- Cs4Ag2SbP (space group Amm2): r2SCAN+rVV10 bulk modulus 19 GPa
- orthorhombic Cs2ZrSe3 (space group Cmcm): r2SCAN+rVV10 bulk modulus 23 GPa
- La4RhCu3 (space group Pmm2): DFT (r2SCAN) bulk modulus 56 GPa
- Sc2Ru5GaSi2 (space group P4/mbm): DFT (r2SCAN) bulk modulus 199 GPa
- tetragonal Sr2Zn5Al3 (space group P-4m2): DFT (r2SCAN) bulk modulus 57 GPa
- cubic Na8SnSb4 (space group Fd-3m): r2SCAN+rVV10 bulk modulus 22 GPa
- trigonal SrVSeO6 (space group P-31c): DFT (r2SCAN) bulk modulus 113 GPa
- tetragonal La5PtAg4 (space group P4/mmm): DFT (r2SCAN) bulk modulus 60 GPa
- Sc4CoPd2 (space group R-3m): DFT (r2SCAN) bulk modulus 92 GPa
- hexagonal Rh6ZnP4 (space group P-6m2): DFT (r2SCAN) bulk modulus 221 GPa
- orthorhombic NbVAs (space group Pnma): DFT (r2SCAN) bulk modulus 202 GPa
- tetragonal Zr6CuAg (space group I4/mmm): DFT (r2SCAN) bulk modulus 105 GPa